First-principles data

With SevenNet-0 (machine-learned potential), we obtain for moganite (silica) (space group C2/c) (-1.5% axial strain in the [100] direction) a total energy per atom referenced to zero strain of 0.599 meV atom⁻¹ and a uniaxial stress (+ tensile, − compressive) of -0.968 GPa.
Calculations on rhombohedral Co1 Ni1 Si2 Ti2 (space group R3m) (biaxial ε∥ = +1%, (0001) plane) with PET-OMAD-S (machine-learned potential) yield a total energy per atom referenced to zero strain of 2.253 meV atom⁻¹ and a mean in-plane stress σ∥ (positive = tensile) of 2.454 GPa.